Formula  Symmetry  Method  Distance to the next valence band [eV]
ScBaLiF6  #163  r2SCAN  0.00